DFT results

[PBE+D3(BJ)] cubic InN, neutral indium vacancy (V_In), supercell of 32 atoms: total magnetic moment per cell = 3.075 μB, highest spin moment of any atom = 0.431 μB